DFT results

According to DFT (r2SCAN), tetragonal In4Zn3AgBa2 [P-4m2] has a states at the Fermi level of 0.46 per eV per atom.

At the DFT (r2SCAN) level, orthorhombic RhMgLa [Pnma] shows a states at the Fermi level of 0.51 per eV per atom.

At the DFT (r2SCAN) level, orthorhombic MnVB3 [Cmcm] shows a states at the Fermi level of 0.33 per eV per atom.

According to DFT (r2SCAN), orthorhombic AgNiCa [Imma] has a states at the Fermi level of 0.43 per eV per atom.

At the DFT (r2SCAN) level, tetragonal Rh5MgSc2B2 [P4/mbm] shows a states at the Fermi level of 0.39 per eV per atom.

At the DFT (r2SCAN) level, tetragonal Au2MgY [P4/mmm] shows a states at the Fermi level of 0.44 per eV per atom.

According to r2SCAN+rVV10, monoclinic LaCaSr2Te4 [P2/m] has a states at the Fermi level of 0.30 per eV per atom.

At the DFT (r2SCAN) level, monoclinic Al4Ga3Zn2 [C2/m] shows a states at the Fermi level of 0.34 per eV per atom.

According to DFT (r2SCAN), monoclinic Ir2Mg2Si [C2/c] has a states at the Fermi level of 0.18 per eV per atom.

According to DFT (r2SCAN), triclinic PdVNb [P-1] has a states at the Fermi level of 0.87 per eV per atom.

According to DFT (r2SCAN), monoclinic ordered Pd3In1.5Ga0.5 [P21/m] has a states at the Fermi level of 0.36 per eV per atom.

According to DFT (r2SCAN), orthorhombic Al9Rh3Ca2 [Cmcm] has a states at the Fermi level of 0.35 per eV per atom.

At the DFT (r2SCAN) level, cubic Ir3K2O9 [I23] shows a states at the Fermi level of 0.23 per eV per atom.

At the DFT (r2SCAN) level, La8Ni2Ru [C2/m] shows a states at the Fermi level of 0.97 per eV per atom.

According to DFT (r2SCAN), Sr2Au2Pb [Cmmm] has a states at the Fermi level of 0.48 per eV per atom.

At the r2SCAN+rVV10 level, rhombohedral CoY [R-3m] shows a states at the Fermi level of 0.58 per eV per atom.